formula, case, method, remark, result
Si(001)-(2×1)-H surface, "reaction H* + H* → H2(g) (recombinative desorption) at neighbouring atoms of two dimers in one row (Si-H and Si-H), 2.36 nm² cell", r2SCAN+rVV10, -, "H-H distance at the transition state (a bond that the reaction forms) 0.80 Å; Si-H distance at the transition state (a bond that the reaction breaks, shorter of two) 2.26 Å; Si-H distance at the transition state (a bond that the reaction breaks, longer of two) 2.27 Å; lower bound on the transition state's imaginary frequency 347 cm-1"
otherwise clean 1 ML Ge/Si(001)-(2×1), "reaction SnH2* → Sn* + H2(g) (elimination from an adsorbed fragment; the group's H leaves with one of its own H atoms) bridging neighbouring atoms of two dimers in one row (Ge and Ge), 2.36 nm² cell", r2SCAN+rVV10, the surface rearranged as it relaxed, "H-H distance at the transition state (a bond that the reaction forms) 1.09 Å; Sn-H distance at the transition state (a bond that the reaction breaks, shorter of two) 1.90 Å; Sn-H distance at the transition state (a bond that the reaction breaks, longer of two) 2.03 Å; lower bound on the transition state's imaginary frequency 1101 cm-1"
"SiOCH model surface of methylated a-SiO2 (2.8 Si-CH3/nm², 1.4 OH/nm²)", "reaction O-H* + GeH4 → O-GeH3* + H2, 1.45 nm² cell", r2SCAN+rVV10, one patch of a glass that a learned potential made; the slab may have a lower form, H-H distance at the transition state (a bond that the reaction forms) 0.95 Å; Ge-O distance at the transition state (a bond that the reaction forms) 2.15 Å; O-H distance at the transition state (a bond that the reaction breaks) 1.28 Å; Ge-H distance at the transition state (a bond that the reaction breaks) 1.85 Å; lower bound on the transition state's imaginary frequency 1277 cm-1; zero-point correction to the transition-state energy (relative to the separated reactants) -0.07 eV